compound; case; method; remark; result
Ru(0001)-(2×2)-O (0.25 ML, hcp sites); "reaction Hf(NMe2)4 → C8H23HfN4* + H* (by C-H scission, on the surface's metal atoms; Hf(NMe2)4 = tetrakis(dimethylamido)hafnium) at a full inhibitor layer of (dimethylamino)trimethylsilane (bound by SiMe3(NMe2) → SiC3H9* + C2H6N*; 1.1 per nm²), less one molecule per cell,, cell footprint 1.76 nm²"; optB88-vdW//r2SCAN+rVV10; not checked against measurements; "TS energy relative to separated reactants -1.85 eV; energy barrier with respect to the adsorbed state 0.79 eV; ΔE‡ shift of the TS level by the inhibitor (inhibited − uninhibited, best site on each) 0.22 eV; energy of the adsorbed products relative to the separated reactants -2.65 eV"
amorphous SiO2 with 4.1 OH/nm²; "reaction O-[C3H9Si]* + Mo(MeCp)(CO)2(NO) → O-Mo(CO)2(NO)* + [C3H9Si]MeCp (Mo(MeCp)(CO)2(NO) = dicarbonyl(methylcyclopentadienyl)(nitrosyl)molybdenum) at a full inhibitor layer of (dimethylamino)trimethylsilane (bound by SiMe3(NMe2) + H* → SiC3H9* + C2H7N; 2.8 per nm²), less one molecule per cell,, cell footprint 1.45 nm²"; r2SCAN+rVV10; "not checked against measurements; a higher saddle may lie on the way; an unconfirmed saddle; one patch of a glass that a learned potential made; the slab has a lower form"; "TS energy relative to separated reactants 2.88 eV; energy barrier with respect to the adsorbed state 3.59 eV"
bare TiN(100) slab; "reaction MoCl5 → MoCl4* + Cl* at a full inhibitor layer of p-toluidine (bound by toluidine → C7H8N* + ½ H2; 5.6 per nm²), less one molecule per cell,, cell footprint 1.78 nm²"; rev-vdW-DF2//r2SCAN+rVV10; "not checked against measurements; from a constrained structure, not a true saddle; the top may be a constrained point on the way into the layer"; "TS energy relative to separated reactants 1.35 eV; ΔE‡ shift of the TS level by the inhibitor (inhibited − uninhibited, best site on each) 6.18 eV"
a-HfO2 surface covered with fluorine at 6.7 atoms/nm²; "reaction Ru(tmm)(CO)3 → Ru(tmm)(CO)2* + CO (Ru(tmm)(CO)3 = tricarbonyl(trimethylenemethane)ruthenium) at a full inhibitor layer of aniline (bound by aniline → aniline*; 3.3 per nm²), less one molecule per cell,, cell footprint 1.19 nm²"; r2SCAN+rVV10; "not checked against measurements; one patch of a glass that a learned potential made; the slab has a lower form"; "TS energy relative to separated reactants 1.22 eV; energy barrier with respect to the adsorbed state 1.96 eV; ΔE‡ shift of the TS level by the inhibitor (inhibited − uninhibited, best site on each) 0.59 eV; energy of the adsorbed products relative to the separated reactants 0.87 eV; energy of the separated products relative to the separated reactants 1.19 eV"
amorphous Al2O3 with 7.2 OH/nm²; "reaction [C6H5O3P]H* + MoCl5 → [C6H5O3P]MoCl4* + HCl at a full inhibitor layer of phenylphosphonic acid (bound by PhPO3H2 + OH* → PC6H6O3* + H2O; 3.6 per nm²), cell footprint 1.11 nm²"; rev-vdW-DF2//r2SCAN+rVV10; "not checked against measurements; one patch of a glass that a learned potential made; the slab has a lower form"; "TS energy relative to separated reactants 1.31 eV; energy barrier with respect to the adsorbed state 2.15 eV"
clean Cu(111); "reaction C12H28NSi* + H2 → SiMe2(nOct)(NMe2) + H* at a full inhibitor layer of (dimethylamino)dimethyl(octyl)silane (bound by SiMe2(nOct)(NMe2) → SiC12H28N* + ½ H2; 1.3 per nm²), cell footprint 1.48 nm²"; RPBE//r2SCAN+rVV10; "r2SCAN+rVV10 missed its lab check on layers' densities and losses; crowded by its periodic images"; "TS energy relative to separated reactants 0.85 eV; maximum activation energy from any minimum along the reaction path 0.93 eV"
clean W(110); "reaction Hf(MeCp)2Me(OMe) → C14H19HfO* + H* (by C-H scission; Hf(MeCp)2Me(OMe) = methoxo(methyl)bis(methylcyclopentadienyl)hafnium) at a full inhibitor layer of butanethiol (bound by BuSH → C4H9S* + ½ H2; 6.1 per nm²), cell footprint 1.48 nm²"; r2SCAN+rVV10; "not checked against measurements; from a constrained structure, not a true saddle"; "TS energy relative to separated reactants 6.84 eV; energy barrier with respect to the adsorbed state 7.41 eV; ΔE‡ shift of the TS level by the inhibitor (inhibited − uninhibited, best site on each) 9.78 eV"
bare cubic TaN(100), distorted; "reaction MoO2(acac)2 → C10H13MoO6* + H* (by C-H scission, on the surface's metal atoms; MoO2(acac)2 = bis(acetylacetonato)dioxomolybdenum), cell footprint 1.54 nm²"; rev-vdW-DF2//r2SCAN+rVV10; "r2SCAN+rVV10 missed its lab check on barriers; a structure isn't fully relaxed; crowded by its periodic images; its electronic state is in doubt; other bonds change too; the ideal slab's distortion is peculiar to this cell"; TS energy relative to separated reactants -6.61 eV